{"formula": "HfO2", "sg": "Pca21", "case": "Al on Hf's site next to interstitial H, charge -1, spin 1/2, about C1 symmetry, nucleus: Hf with 7 O at 2.03 to 2.27 Å, 5.91 Å from the atom with the most spin", "xc": "DD-PBE0 on HSE06 geometries", "remark": "hardly checked against measurements for such a metal; this charge is never the stable one; the electron may be partly the host's own; the orbital term is left out, and may be large; the isotropic part lacks core polarization", "A_iso(¹⁷⁷Hf) [MHz]": 13.5, "¹⁷⁷Hf dipolar HFC A_dip (A∥ = A_iso + 2A_dip) [MHz]": 0.39}